Relaxed structures from a DFT study of cyclo[C(CH3)(SiH2)CHCHCHCH] adsorbed on Si-terminated ZrSi2(021) (axes c < a < b)

They can include metastable forms and reference structures, such as a clean host or a free molecule. Learned potentials proposed many of the starting structures, and made any amorphous part.

A slab (C6H9Si37Zr18), relaxed in rev-vdW-DF2 with the first 30 atoms held:
70
Lattice="9.9472 0 0 -3.7619 9.2084 0 0 0 27.5" pbc="T T F"
Si 2.498 0.55 6
Si 4.559 3.619 6
Si 6.621 6.689 6
Si 7.399 1.712 6.352
Si -0.487 4.781 6.352
Si 1.575 7.851 6.352
Zr 9.669 0.187 7.045
Zr 1.783 3.256 7.045
Zr 3.845 6.326 7.045
Zr 4.782 1.242 7.301
Zr 6.844 4.311 7.301
Zr -1.041 7.381 7.301
Si -0.833 2.787 7.993
Si 1.229 5.856 7.993
Si 3.291 8.926 7.993
Si 2.007 0.879 8.345
Si 4.068 3.949 8.345
Si 6.13 7.018 8.345
Si 5.917 2.707 9.291
Si -1.969 5.777 9.291
Si 0.093 8.846 9.291
Si 8.756 0.8 9.642
Si 0.871 3.869 9.642
Si 2.932 6.939 9.642
Zr 3.141 2.345 10.335
Zr 5.202 5.414 10.335
Zr -2.683 8.484 10.335
Zr 6.14 0.33 10.591
Zr 8.202 3.4 10.591
Zr 0.316 6.469 10.591
Si 0.501 1.891 11.262
Si 2.565 4.953 11.272
Si 4.619 7.999 11.282
Si -2.459 6.091 11.646
Si -0.376 9.17 11.63
Si 5.413 3.047 11.658
Si 7.253 1.817 12.577
Si -0.64 4.877 12.592
Si 1.452 7.952 12.582
Si -3.565 9.166 12.907
Si 2.268 2.958 12.997
Si 4.31 5.976 13.033
Zr 4.587 1.383 13.626
Zr -1.236 7.523 13.595
Zr 6.629 4.427 13.653
Zr 1.666 5.557 13.848
Zr -0.406 2.508 13.864
Zr 3.763 8.651 13.872
Si 1.925 0.906 14.373
Si 6.055 7.099 14.425
Si 3.848 4.006 14.539
Si 6.99 1.976 14.906
Si -0.863 5.074 14.932
Si 1.21 8.095 14.914
H -0.404 2.317 15.995
C 5.105 7.92 16.016
H 3.991 8.024 16.074
Si 0.648 1.192 16.274
C 5.594 6.535 16.342
H 4.904 5.685 16.351
C 5.86 8.883 16.97
C 6.676 6.676 17.303
H 1.381 1.778 17.441
H 7.859 0.868 17.516
C -3.084 7.974 17.633
H 7.258 5.835 17.68
C 8.622 0.242 18.009
H -2.324 8.348 18.321
H 4.353 8.62 18.527
H 9.138 0.853 18.765

A slab (C6H9Si37Zr18), relaxed in rev-vdW-DF2 with the first 30 atoms held:
70
Lattice="9.9472 0 0 -3.7619 9.2084 0 0 0 27.5" pbc="T T F"
Si 2.498 0.55 6
Si 4.559 3.619 6
Si 6.621 6.689 6
Si 7.399 1.712 6.352
Si -0.487 4.781 6.352
Si 1.575 7.851 6.352
Zr 9.669 0.187 7.045
Zr 1.783 3.256 7.045
Zr 3.845 6.326 7.045
Zr 4.782 1.242 7.301
Zr 6.844 4.311 7.301
Zr -1.041 7.381 7.301
Si -0.833 2.787 7.993
Si 1.229 5.856 7.993
Si 3.291 8.926 7.993
Si 2.007 0.879 8.345
Si 4.068 3.949 8.345
Si 6.13 7.018 8.345
Si 5.917 2.707 9.291
Si -1.969 5.777 9.291
Si 0.093 8.846 9.291
Si 8.756 0.8 9.642
Si 0.871 3.869 9.642
Si 2.932 6.939 9.642
Zr 3.141 2.345 10.335
Zr 5.202 5.414 10.335
Zr -2.683 8.484 10.335
Zr 6.14 0.33 10.591
Zr 8.202 3.4 10.591
Zr 0.316 6.469 10.591
Si 0.506 1.883 11.277
Si 2.56 4.952 11.26
Si 4.635 8.045 11.319
Si 5.441 3.007 11.617
Si -2.441 6.111 11.623
Si -0.396 9.166 11.642
Si 7.267 1.762 12.589
Si -0.62 4.876 12.567
Si 1.477 7.947 12.592
Si 2.249 2.909 12.996
Si 4.311 6.032 13.006
Si -3.546 9.066 13.082
Zr 6.674 4.417 13.533
Zr 4.583 1.346 13.595
Zr -1.227 7.517 13.608
Zr -0.382 2.492 13.851
Zr 1.657 5.555 13.852
Zr 3.762 8.652 14.109
Si 4.038 3.993 14.335
Si 6.061 6.955 14.429
Si 1.877 1.021 14.538
Si 6.978 2.069 14.889
Si -0.88 5.026 14.899
Si 1.14 8.118 14.907
H 1.864 5.558 15.978
Si 3.319 5.032 16.25
C 5.582 7.128 16.317
H 0.137 0.087 16.398
C 5.47 8.617 16.431
C 3.318 7.847 16.695
C 4.163 8.984 16.724
C 4.208 6.623 16.879
H 6.434 6.705 16.877
H 7.614 0.781 16.992
H 2.336 7.858 17.174
H 3.047 4.114 17.401
C 4.402 6.404 18.407
H 5.06 5.541 18.597
H 3.443 6.217 18.913
H 4.862 7.3 18.855

A slab (C6H9Si37Zr18), relaxed in rev-vdW-DF2 with the first 30 atoms held:
70
Lattice="9.9472 0 0 -3.7619 9.2084 0 0 0 27.5" pbc="T T F"
Si 2.498 0.55 6
Si 4.559 3.619 6
Si 6.621 6.689 6
Si 7.399 1.712 6.352
Si -0.487 4.781 6.352
Si 1.575 7.851 6.352
Zr 9.669 0.187 7.045
Zr 1.783 3.256 7.045
Zr 3.845 6.326 7.045
Zr 4.782 1.242 7.301
Zr 6.844 4.311 7.301
Zr -1.041 7.381 7.301
Si -0.833 2.787 7.993
Si 1.229 5.856 7.993
Si 3.291 8.926 7.993
Si 2.007 0.879 8.345
Si 4.068 3.949 8.345
Si 6.13 7.018 8.345
Si 5.917 2.707 9.291
Si -1.969 5.777 9.291
Si 0.093 8.846 9.291
Si 8.756 0.8 9.642
Si 0.871 3.869 9.642
Si 2.932 6.939 9.642
Zr 3.141 2.345 10.335
Zr 5.202 5.414 10.335
Zr -2.683 8.484 10.335
Zr 6.14 0.33 10.591
Zr 8.202 3.4 10.591
Zr 0.316 6.469 10.591
Si 0.51 1.881 11.273
Si 2.569 4.959 11.284
Si 4.638 8.028 11.271
Si 5.423 3.037 11.643
Si -2.476 6.129 11.659
Si -0.423 9.185 11.661
Si 7.238 1.816 12.588
Si -0.643 4.894 12.587
Si 1.411 7.951 12.585
Si 2.25 2.921 13.036
Si 4.334 6.017 13.014
Si -3.57 9.066 12.97
Zr 4.574 1.367 13.631
Zr 6.654 4.455 13.616
Zr -1.261 7.529 13.651
Zr -0.394 2.483 13.855
Zr 1.652 5.564 13.877
Zr 3.734 8.627 13.86
Si 4.014 4.013 14.414
Si 1.787 0.952 14.514
Si 5.977 7.173 14.529
Si 7.024 1.962 14.924
Si -0.88 5.016 14.925
Si 1.207 8.12 14.917
H 1.765 5.438 16.04
Si 3.223 4.966 16.372
H 3.9 6.243 16.755
H 3.543 0.645 17.264
H 1.509 2.362 17.296
C 3.591 1.693 17.558
C 2.544 2.574 17.561
C 4.784 2.38 18.002
C 3.03 3.911 17.982
H 5.772 1.925 18.081
C 4.474 3.679 18.284
H 5.15 4.454 18.644
H 1.156 4.824 18.634
C 2.189 4.697 18.992
H 2.612 5.695 19.179
H 2.157 4.155 19.95

A slab (C6H9Si37Zr18), relaxed in rev-vdW-DF2 with the first 30 atoms held:
70
Lattice="9.9472 0 0 -3.7619 9.2084 0 0 0 27.5" pbc="T T F"
Si 2.498 0.55 6
Si 4.559 3.619 6
Si 6.621 6.689 6
Si 7.399 1.712 6.352
Si -0.487 4.781 6.352
Si 1.575 7.851 6.352
Zr 9.669 0.187 7.045
Zr 1.783 3.256 7.045
Zr 3.845 6.326 7.045
Zr 4.782 1.242 7.301
Zr 6.844 4.311 7.301
Zr -1.041 7.381 7.301
Si -0.833 2.787 7.993
Si 1.229 5.856 7.993
Si 3.291 8.926 7.993
Si 2.007 0.879 8.345
Si 4.068 3.949 8.345
Si 6.13 7.018 8.345
Si 5.917 2.707 9.291
Si -1.969 5.777 9.291
Si 0.093 8.846 9.291
Si 8.756 0.8 9.642
Si 0.871 3.869 9.642
Si 2.932 6.939 9.642
Zr 3.141 2.345 10.335
Zr 5.202 5.414 10.335
Zr -2.683 8.484 10.335
Zr 6.14 0.33 10.591
Zr 8.202 3.4 10.591
Zr 0.316 6.469 10.591
Si 0.496 1.859 11.282
Si 2.563 4.96 11.262
Si 4.627 8.023 11.271
Si 5.447 3.031 11.63
Si -0.397 9.161 11.646
Si -2.472 6.117 11.659
Si 7.275 1.813 12.582
Si -0.632 4.886 12.577
Si 1.421 7.946 12.591
Si 2.258 3.027 12.908
Si 4.33 6.027 12.996
Si -3.575 9.045 13.033
Zr 4.588 1.384 13.596
Zr 6.649 4.452 13.626
Zr -1.256 7.497 13.655
Zr 3.728 8.626 13.847
Zr -0.361 2.512 13.871
Zr 1.656 5.578 13.864
Si 1.93 0.96 14.426
Si 3.987 3.976 14.373
Si 5.909 7.074 14.539
Si 7.034 1.955 14.914
Si -0.896 5.045 14.906
Si 1.199 8.144 14.933
C 0.982 1.778 16.017
H 1.657 5.384 15.997
H -0.133 1.881 16.077
C 1.472 0.393 16.341
Si 2.709 4.259 16.273
H -2.981 8.753 16.357
C 1.736 2.743 16.97
C 2.557 0.537 17.299
H 3.442 4.844 17.44
H -0.021 3.944 17.517
C 2.743 1.834 17.631
H -0.619 8.905 17.674
C 0.736 3.312 18.009
H 3.506 2.209 18.316
H 0.22 2.485 18.524
H 1.255 3.918 18.768

A slab (C6H9Si37Zr18), relaxed in rev-vdW-DF2 with the first 30 atoms held:
70
Lattice="9.9472 0 0 -3.7619 9.2084 0 0 0 27.5" pbc="T T F"
Si 2.498 0.55 6
Si 4.559 3.619 6
Si 6.621 6.689 6
Si 7.399 1.712 6.352
Si -0.487 4.781 6.352
Si 1.575 7.851 6.352
Zr 9.669 0.187 7.045
Zr 1.783 3.256 7.045
Zr 3.845 6.326 7.045
Zr 4.782 1.242 7.301
Zr 6.844 4.311 7.301
Zr -1.041 7.381 7.301
Si -0.833 2.787 7.993
Si 1.229 5.856 7.993
Si 3.291 8.926 7.993
Si 2.007 0.879 8.345
Si 4.068 3.949 8.345
Si 6.13 7.018 8.345
Si 5.917 2.707 9.291
Si -1.969 5.777 9.291
Si 0.093 8.846 9.291
Si 8.756 0.8 9.642
Si 0.871 3.869 9.642
Si 2.932 6.939 9.642
Zr 3.141 2.345 10.335
Zr 5.202 5.414 10.335
Zr -2.683 8.484 10.335
Zr 6.14 0.33 10.591
Zr 8.202 3.4 10.591
Zr 0.316 6.469 10.591
Si 0.508 1.89 11.263
Si 2.584 4.973 11.276
Si 4.63 8.037 11.258
Si 5.419 3.042 11.659
Si -2.475 6.121 11.659
Si -0.397 9.182 11.653
Si 7.214 1.83 12.594
Si -0.645 4.888 12.58
Si 1.413 7.951 12.597
Si 2.181 2.9 12.924
Si -3.638 9.046 12.901
Si 4.348 6.061 13.006
Zr -1.262 7.521 13.631
Zr 4.552 1.392 13.719
Zr 6.641 4.48 13.657
Zr -0.424 2.493 13.8
Zr 3.729 8.645 13.848
Zr 1.666 5.519 13.861
Si 1.779 0.968 14.4
Si 3.971 4.047 14.362
Si 6.027 7.253 14.5
Si 7.047 1.968 14.942
Si -0.874 5.013 14.916
Si 1.21 8.052 14.936
H 4.561 1.525 15.806
C 3.057 4.507 16.088
H 2.238 5.272 16.143
H 4.74 6.011 16.116
Si 3.031 1.561 16.227
C 4.419 5 16.379
H 0.654 3.326 17.138
C 2.836 3.315 17.051
H 3.043 0.57 17.349
C 4.987 4.231 17.441
C 1.513 3.373 17.824
H 5.992 4.381 17.834
C 4.08 3.308 17.879
H 1.448 4.313 18.395
H 1.433 2.535 18.534
H 4.245 2.589 18.683
